## Sn2MgCdO4, sheet
GGA-PBEsol results
remark: doubtful: the cell and its end members may not have kept one structure
E_mix (reference: SnCdO2 and SnMgO2 sheets of the same type): 2.937 meV per atom